Within r2SCAN on HSE06 geometries, the B_{Al}–Mg_{Al} center in wurtzite aluminum nitride (charge +1, spin 1, about Cs symmetry, nucleus: N with 3 Al at 1.89 to 1.92 Å, with the most spin) is found to have a quadrupolar coupling constant C_Q for nitrogen-14 of 5.51 MHz and a site spin magnetisation (Voronoi-cell integration) of 0.790 electrons.
N on O's site next to P on Si's site in HfSiO4 in I41/amd (charge +1, spin 1/2, about Cs symmetry, nucleus: N with 1 P at 1.63 Å and 2 Hf at 2.24 to 2.32 Å, part of the defect and with the most spin) was studied in r2SCAN on HSE06 geometries, where its quadrupolar coupling constant C_Q for nitrogen-14 equals 5.23 MHz and its site spin magnetisation (Voronoi-cell integration) equals 0.810 electrons.
C on Si's site next to Ge on Si's site in β-Si3N4 in P63/m (charge -1, spin 1/2, about C1 symmetry, nucleus: N with 1 C at 1.44 Å and 2 Si at 1.75 to 1.76 Å, 1.44 Å from the atom with the most spin) was studied in r2SCAN on HSE06 geometries, where its quadrupolar coupling constant C_Q for nitrogen-14 equals -3.45 MHz and its site spin magnetisation (Voronoi-cell integration) equals 0.048 electrons.
Within r2SCAN on HSE06 geometries, the N_{C}–N_{C} center in diamond (carbon) (charge +1, spin 1/2, about D3d symmetry, nucleus: N with 3 C at 1.48 Å, part of the defect and with the most spin, mean of 2 alike) is found to have a quadrupolar coupling constant C_Q for nitrogen-14 of -3.32 MHz and a site spin magnetisation (Voronoi-cell integration) of 0.421 electrons.
The C_{B}–Si_{B} center in h-boron nitride (at the measured lattice, charge +1, spin 1/2, about C1 symmetry, nucleus: N with 1 C at 1.34 Å, 1 B at 1.48 Å and 1 Si at 1.74 Å, 1.74 Å from the atom with the most spin) was studied in r2SCAN on HSE06 geometries, where its quadrupolar coupling constant C_Q for nitrogen-14 equals 2.32 MHz and its site spin magnetisation (Voronoi-cell integration) equals 0.042 electrons.
The Fe_{Ga}–Mg_{Ga} center in wurtzite gallium nitride (charge 0, spin 2, about Cs symmetry, nucleus: N with 1 Fe at 1.93 Å and 3 Ga at 1.96 to 1.98 Å, 1.93 Å from the atom with the most spin) was studied in DFT-HSE06 (remark: the sign means little, as η is near 1), where its quadrupolar coupling constant C_Q for nitrogen-14 equals -0.70 MHz and its η equals 0.90.
Within r2SCAN on HSE06 geometries, the N_{O}–Si_{La} center in hexagonal lanthanum oxide (charge -1, spin 1/2, on the O site with 4 La at a mean 2.39 Å, about C1 symmetry, nucleus: N with 1 Si at 1.70 Å and 3 La at 2.50 to 2.58 Å, part of the defect, 4.24 Å from the atom with the most spin) (remark: this charge is never the stable one; the cell is far too small for this state) is found to have a quadrupolar coupling constant C_Q for nitrogen-14 of 0.77 MHz and a site spin magnetisation (Voronoi-cell integration) of 0.001 electrons.
Within r2SCAN on HSE06 geometries, the Bi_{Si}–N_{i} center in diamond cubic silicon in No. 227 (charge +1, spin 1/2, about Cs symmetry, nucleus: N with 3 Si at 1.73 to 1.76 Å, part of the defect, 1.73 Å from the atom with the most spin) (remark: sensitive to the k-mesh) is found to have a quadrupolar coupling constant C_Q for nitrogen-14 of -2.32 MHz and a site spin magnetisation (Voronoi-cell integration) of 0.030 electrons.
The N_{O}–Ti_{Hf} center in HfZrO4 (HZO) in No. 7 (polar orthorhombic phase, Hf and Zr in alternate (001) planes, charge 0, spin 1/2, on the O site with 2 Hf and 1 Zr at a mean 2.11 Å, about C1 symmetry, nucleus: N with 1 Ti at 1.94 Å, 1 Hf at 2.26 Å and 1 Zr at 2.29 Å, part of the defect and with the most spin) was studied in r2SCAN on HSE06 geometries (remark: this charge is never the stable one), where its quadrupolar coupling constant C_Q for nitrogen-14 equals 5.37 MHz and its site spin magnetisation (Voronoi-cell integration) equals 0.824 electrons.
Within r2SCAN on HSE06 geometries, the Al_{Y}–N_{O} center in cubic yttrium oxide in No. 206 (charge 0, spin 1/2, on the Y site with 6 O at a mean 2.28 Å, about C1 symmetry, nucleus: N with 1 Al at 1.95 Å and 3 Y at 2.46 to 2.56 Å, part of the defect and with the most spin) is found to have a quadrupolar coupling constant C_Q for nitrogen-14 of 5.76 MHz and a site spin magnetisation (Voronoi-cell integration) of 0.858 electrons.